Simulation summary

formula	symmetry	system	method	remark	result
PaCl₄(001)	I4₁/amd, No. 141	9.4 Å slab	HSE06	-	theoretical VBM–CBM gap 2.06 eV
CuBC₄N₄	P4̄3m, No. 215	Cu-site Ru, 1/4 substitution	r²SCAN	-	energy of substitution 2.37 eV
hexagonal Mg₃BN₃	-	N-site Se (5-fold site), 1/24 substitution	HSE06	-	theoretical largest spacing between adjacent energy levels near the Fermi level 1.774 eV; theoretical occupied-unoccupied gap 0.000 eV
FePt4Ni3	I4/mmm	(100) surface, 3.8 Å film	HSEsol	-	work function φ 5.19 eV
PbKF₂Br	Cmcm, No. 63	-	HSE06	-	theoretical VBM–CBM gap 5.12 eV
Mg2Au4AgAl	R-3m	-	HSE06	-	theoretical VBM–CBM gap 0.00 eV
Co₄RuSi₅	P4/mmm, No. 123	Co-site Cu (next to 5 Co, 1 Ru and 8 Si), 1/16 substitution	r²SCAN	doubtful	net spin magnetization integrated over the cell 13.2 Bohr magnetons
Zn₂Cd₃SeTe₄(112̄0)	R3m, No. 160	8.8 Å slab	HSE06	-	E_surf 0.23 J m-2
LaPdNiGe2	P4/nmm	(100) surface, 8.4 Å film	r²SCAN	-	work function φ 3.93 eV
MoN	P63/mmc	Ge substituting for Mo (site 1 of 2), 1 in 16	r2SCAN+SOC	-	mean density of states in a window of roughly ±0.4 eV centred on EF 0.388 states/eV per atom
In2SiS	P-4m2	-	r²SCAN	-	Voigt–Reuss–Hill shear modulus 26.48 GPa; E_Hill 68.41 GPa; elastic constant C11 101.9 GPa; elastic constant C12 29.03 GPa; elastic constant C13 43.33 GPa; elastic constant C33 64.24 GPa
Pd3AuBi2Sb6	R-3	(0001) surface, 3.7 Å film	PBEsol	-	mean density of states in a window of roughly ±0.2 eV centred on EF 0.402 states/eV per atom